NaCdCl3 (R-3m, rhombohedral) by vdW-DF3-opt2 → mean atomic volume 26.6 Å³ per atom
RbPt2Se3 (R-3m) by G0W0 from r2SCAN → lowest direct QP gap from one-shot GW starting from r2SCAN 1.74 eV, r2SCAN-based G0W0 direct–fundamental gap difference 0.00 eV
CrRuF7 (P-1, triclinic) by r2SCAN+U → maximum on-site magnetic moment 2.22 μB, saturation magnetization 0.00 T, lowest energy among non-FM spin configurations, referenced to FM -26 meV per magnetic atom
LiGdW2O8 (P2/c, monoclinic) by r2SCAN+U → mean atomic volume 12.4 Å³ per atom
AgBiTe2 (R-3m, rhombohedral) by HSEsol → calculated smallest direct band-gap energy Eg,dir 1.35 eV, density ρ 8.39 g/cc, E_hull (compound itself excluded from the hull) 18 meV per atom; vs measured: AgBiTe2 (phase not stated): density = 8.14 g/cm³ (X-ray density); AgBiTe2 (rocksalt (B1), Fm-3m): band gap = 0.3 eV
PaO2Cl (P-3m1, trigonal) by r2SCAN+rVV10 → formation energy -3.37 eV per atom
Na2S2O7 (C2, monoclinic) by r2SCAN → calculated VBM–CBM gap 5.99 eV
CsTaTe3 (P63/mmc) by r2SCAN → formation energy -0.75 eV per atom